- C6H9AlF3NO (space group P2_1/c, #14): SevenNet-l3i5+D3(BJ) (machine-learned potential) softest optical mode frequency at q = 0 (negative if unstable) 24.50 cm⁻¹
- BiSb3S3Te3 (space group Pm): evGW0@r2SCAN calculated band-gap energy 0.35 eV
- intermetallic TaPd (space group P4/nmm, #129), biaxially strained by -1.5% in the (001) plane: DFT (r2SCAN) V/N 16.3 Å^3/atom
- intermetallic Y3Cu2In3 (space group P-62m, #189): WC electronic DOS in a window of about ±0.2 eV centered on the Fermi energy 0.600 states/eV per atom
- LaBaNSe (space group Pca2_1, #29): hybrid DFT (HSE06) formation energy -1.76 eV atom⁻¹
- intermetallic MgNi8 (space group I4/mmm, #139): MACE-MPA-0 (machine-learned potential) (remark: without LO-TO splitting) highest Γ-point phonon frequency 316 cm⁻¹
- SnLi10P2S12 (space group P4_2mc, #105): DFT (PBEsol) calculated band-gap energy 1.90 eV
- Ge6SnSe8 (space group R-3, #148), shear strain of +2.4% between the [1-100] and [0001] directions: rev-vdW-DF2 ΔE vs. the undeformed cell 0.249 meV/atom, shear component of the stress tensor 0.137 GPa